Computed values

Task: estimate the HSE06 hybrid DFT result for the (110) surface of wurtzite-derived Mg2SbN3 in Cmc21 (10.2 Å film).
Answer: electron affinity (EA) 3.79 eV

Task: estimate the GAM result for a BaIrSbO6(11-20) slab in P312 (t_film = 5.3 Å).
Answer: electron affinity (EA) 4.54 eV

Q: What does HSE06 hybrid DFT give for the (110) surface of LiVSi2O6 in C2/c (12.5 Å film)?
A: The electron affinity (EA) is 3.68 eV.

Task: estimate the HSE06 hybrid DFT result for the (11-20) surface plane of zinc selenide (ZnSe) in R3m (t_film = 8.0 Å).
Answer: electron affinity (EA) 3.40 eV
Experiment gives ZnSe (cubic, F-43m) an electron affinity of 4.09 eV.

Task: estimate the r2SCAN meta-GGA result for the Te(S) defect (site 4 of 6) in a sheet of Sb3AsS6 (substituted fraction x = 1/18) (remark: doubtful: it relaxed to a cell whose proportions differ from the given one's by over 8%).
Answer: electron affinity (EA) 4.16 eV

Task: estimate the DFT-LDA result for a thin (110)-oriented layer of ordered Mg0.5Zn0.5Te (thickness of about 11 Å, with substitution of the outermost Te by S).
Answer: electron affinity (EA) 4.23 eV

Task: estimate the WC result for an ordered PbS0.25Te0.75(100) slab in C2/m (t_film = 21.8 Å).
Answer: electron affinity (EA) 4.39 eV

Q: What does rev-vdW-DF2 give for a Pb2PdCl6(001) slab in P21/c (t_film = 8.1 Å)?
A: The electron affinity (EA) is 4.93 eV.